Calculated properties

According to TASK on r2SCAN+rVV10 geometries, 2H-MoTe2:O (P63/mmc, [O] = 5.4×10²⁰ cm⁻³, 2.08% of Te sites) (bulk layered compound, periodic impurities in the neutral charge state, lattice vectors from r2SCAN+rVV10 before doping, SOC off) (remark: not checked against measurements) has an E_K − Ec in the undoped host of 0.027 eV, a Δ(E_K − E_CBM) of the conduction valley at K on doping of -0.097 eV, a depth of the valence valley at K below the valence band edge in the undoped host of 0.040 eV and a doping-induced change in the depth of the K valence valley below the VBM of 0.101 eV.
At the TASK on r2SCAN+rVV10 geometries level, 2H-MoTe2:N (P63/mmc, [N] = 2.6×10²⁰ cm⁻³, 1% of Te sites) (bulk layered compound, periodic impurities in the neutral charge state, lattice vectors from r2SCAN+rVV10 before doping, SOC off) (remark: not checked against measurements; its carriers are neither clearly free nor bound) shows an E_K − Ec in the undoped host of 0.026 eV, a Δ(E_K − E_CBM) of the conduction valley at K on doping of -0.048 eV and a depth of the valence valley at K below the valence band edge in the undoped host of 0.040 eV.
At the HSE06 on r2SCAN+rVV10 geometries level, 2H-MoTe2 (P63/mmc) with Nb on 4.17% of the Mo sites (5.4×10²⁰ cm⁻³) (bulk layered crystal, periodic array of neutral dopants, at the undoped r2SCAN+rVV10 lattice, no spin-orbit coupling) (remark: not checked against measurements) shows an E_K − Ec in the undoped host of 0.176 eV, a Δ(E_K − E_CBM) of the conduction valley at K on doping of 0.012 eV, a depth of the valence valley at K below the valence band edge in the undoped host of 0.052 eV and a doping-induced change in the depth of the K valence valley below the VBM of -0.023 eV.
According to TASK on r2SCAN+rVV10 geometries, 2H-MoTe2:Nb (P63/mmc, [Nb] = 2.6×10²⁰ cm⁻³, 2% of Mo sites) (bulk layered compound, periodic impurities in the neutral charge state, lattice vectors from r2SCAN+rVV10 before doping, SOC off) (remark: not checked against measurements) has an E_K − Ec in the undoped host of 0.026 eV, a Δ(E_K − E_CBM) of the conduction valley at K on doping of 0.006 eV, a depth of the valence valley at K below the valence band edge in the undoped host of 0.038 eV and a doping-induced change in the depth of the K valence valley below the VBM of -0.012 eV.